r2SCAN+D4 run on paraelectric SbSI, Hg atom occupying a Sb lattice site, substituted fraction x = 1/8 finished: substitution energy = 1.84 eV
rVV10 run on trigonal Nb₂W₂S₇Te in #156, Ta atom occupying a W lattice site (site 2 of 2), substituted fraction x = 1/6 finished: substitution energy = -1.11 eV
r2SCAN+rVV10 run on triclinic Y₃BiO₃ in #2, S atom occupying an O lattice site (site 3 of 3), substituted fraction x = 1/12 finished: substitution energy = 2.68 eV
vdW-DF-cx run on rhombohedral KZn₄P₃ in #166, Hg atom occupying a Zn lattice site (4-fold site), substituted fraction x = 1/16 (remark: doubtful: it includes the strain energy of another functional's geometry) finished: substitution energy = 0.58 eV
GGA-PBEsol run on Mg6CoSn2 in P-62m, Al substituting for Mg (13-fold site), 1 in 18 (remark: doubtful) finished: substitution energy = 0.18 eV
MACE-MPA-0 (machine-learned potential) run on Y3TaO7 in Cmcm, Sr substituting for Y (8-fold site), 1 in 12 finished: substitution energy = 1.87 eV
HSE run on gamma-Y₂Si₂O₇, Ga atom occupying a Si lattice site, substituted fraction x = 1/8 finished: substitution energy = 6.22 eV
SevenNet-l3i5 (machine-learned potential) run on monoclinic GeGa₄Se₇ in #7, Sb atom occupying a Se lattice site (site 2 of 7), substituted fraction x = 1/28 finished: substitution energy = 1.24 eV